Computed values

rev-vdW-DF2//r2SCAN+rVV10 predicts that the reaction Al* + 3 F* + HNMe2(g) → Al vacancy + AlF2(NMe2)(g) + HF(g) at a top Al atom (originally bonded to 5 F) on amorphous AlF<sub>3</sub> model (periodic surface cell, 1.39 nm² in area) (remark: r2SCAN+rVV10 missed its lab check on which materials etch; one site of one small amorphous model) has an overall reaction energy per atom removed of 4.53 eV.
HSE06-D3(BJ)//r2SCAN+rVV10 predicts that the reaction H* + H* → H2(g) (recombinative desorption) at neighbouring atoms of two dimers in one row (Si-H and Sn-H) on hydrogen-covered silicon (001) 2×1 surface (slab model with a 2.36 nm² lateral cell) (remark: not checked against measurements) has a reaction energy (to the separated products) of 1.72 eV, a reaction energy (to the adsorbed products, before desorption) of 1.60 eV and a desorption energy of the gaseous product of 0.12 eV.
transition-state theory with Eckart tunneling on PBE0-D3(BJ)//ωB97X-D3(BJ) predicts that the gas-phase protolysis SiH2Cl2 + H2O2 → SiH2ClOOH + HCl (remark: the same calculation in ωB97M-V missed its lab check on rates; part of the path wasn't followed, so the barrier may be higher) has a log10 of the rate constant in cm³ molecule⁻¹ s⁻¹ (100 °C, high-pressure limit) of -22.9, a log10 of the rate constant in cm³ molecule⁻¹ s⁻¹ (200 °C, high-pressure limit) of -21.1, a log10 of the rate constant in cm³ molecule⁻¹ s⁻¹ (300 °C, high-pressure limit) of -19.8 and a log10 of the rate constant in cm³ molecule⁻¹ s⁻¹ (400 °C, high-pressure limit) of -18.9.
HISS predicts that Si replacing Hf (SiHf) in monoclinic HfO<sub>2</sub> (total spin moment of 1 μB in the -1 charge state and 0 μB in the -2 charge state) (remark: this method missed its lab check) has a transition level above valence band (-1/-2) of 5.81 eV and a transition level below conduction band (-1/-2) of 0.76 eV.
HSE06-D3(BJ)//r2SCAN+rVV10 gives the reaction S (adatom) + Sb (top layer) → S (top layer) + Sb (adatom) (incorporation of an adatom) on clean Si(001)-2×1, with its top layer of Sb (2.36 nm² cell) (remark: not checked against measurements) an incorporation energy (negative if favourable) of 0.25 eV.
RPBE//rev-vdW-DF2 predicts that the elementary step Al(CH<sub>2</sub>CHCH<sub>2</sub>)I* → AlI* + CH<sub>2</sub>CHCH<sub>2</sub>* on RhAl(110) with mixed Al/Rh termination (remark: this method puts whole depositions too far uphill) has a reaction energy (each species adsorbed separately) of -0.50 eV.
r2SCAN+rVV10 predicts that (benzene)(1,3-cyclohexadiene)ruthenium adsorbed on bare monoclinic WO3(001) (molecularly adsorbed at 0.92 per nm²) (remark: the gap nearly closes, so it's sensitive to the cell and method) has a net Bader charge on the adsorbate of 0.83 e, a vacuum level shift on adsorption of -3.05 eV and a magnitude of the adsorbate's Hirshfeld spin moment of 0.85 μB.
r²SCAN predicts that an O atom (bonded to 3 Ga at 1.84 to 1.93 Å) in amorphous Ga-Zn mixed oxide with a molar Ga-to-Zn ratio of 2:1 (defect-free quenched configuration #2) (remark: such values missed their lab check; a learned potential made the glass) has a quadrupole coupling C_Q of ¹⁷O of 5.38 MHz and a field-gradient asymmetry η of 0.51.